First-principles data

According to hybrid DFT (HSE06), Ta2CSb (P63/mmc) has a ΔE_f of -0.4 eV/atom. According to PET-OMat-S (machine-learned potential), the Hf-Ti-Al compound HfTiAl6 (P-6m2) has a ΔE_f of -0.3 eV/atom.